DFT results

HSE06 hybrid DFT gives Hf on Si's site near the interface of monoclinic HfO2(001) on amorphous SiO2 (2.6 Å into the amorphous SiO2 from interface 2, at a site bonded to 4 O) (remark: one site in one model; shallow levels aren't counted; includes a wider rearrangement of the stack; its depth differs with its charge) a stable charge with the Fermi level at the VBM of monoclinic HfO2 of 2 e and a stable charge with the Fermi level at the CBM of monoclinic HfO2 of 0.00 e.